DFT results

β-Si3N4, pair made of a H interstitial and an O interstitial, total spin moment of 1 μB in the -2 charge state and 0 μB in the -3 charge state, with a metastable structure in the -3 charge state by DD-r2SCAN (remark: one charge is never the lowest (negative U); the pair isn't bound at some charges) => mass-weighted displacement ΔQ between the charge states (-2/-3) 2.64 amu^½ Å, largest displacement of an atom between the charge states (-2/-3) 0.26 Å
baddeleyite-type HfO2, Mg-for-Hf substitution, total magnetic moment 1 μB for q = -1 and 0 μB for q = -2 by DD-r2SCAN (remark: one charge is never the lowest (negative U)) => mass-weighted displacement ΔQ between the charge states (-1/-2) 3.21 amu^½ Å, largest displacement of an atom between the charge states (-1/-2) 0.17 Å
α-Al2O3 (space group R-3c), Al-site vacancy, total magnetic moment 3 μB for q = 0 and 2 μB for q = -1 by DD-r2SCAN (remark: the spin is unsure) => mass-weighted displacement ΔQ between the charge states (0/-1) 1.59 amu^½ Å, largest displacement of an atom between the charge states (0/-1) 0.17 Å
diamond cubic Si (space group Fd-3m), N on Si's site next to a vacancy of Si, net spin 0 μB at charge +1 and 1 μB at charge 0 by HISS => mass-weighted displacement ΔQ between the charge states (+1/0) 3.93 amu^½ Å, largest displacement of an atom between the charge states (+1/0) 0.39 Å
α-quartz SiO2 (space group P3221), P on O's site, net spin 1 μB at charge +4 and 0 μB at charge +3, in a metastable form at charge +3 by HISS (remark: it has rearranged away from the named sites; one charge is never the lowest (negative U); a lower electronic state was found; an unsure charge correction) => mass-weighted displacement ΔQ between the charge states (+4/+3) 2.48 amu^½ Å, largest displacement of an atom between the charge states (+4/+3) 0.25 Å
4H-SiC (space group P63mc), interstitial Pt, net spin 0 μB at charge +2 and 1 μB at charge +1 by HSE06 hybrid DFT => mass-weighted displacement ΔQ between the charge states (+2/+1) 3.16 amu^½ Å, largest displacement of an atom between the charge states (+2/+1) 0.39 Å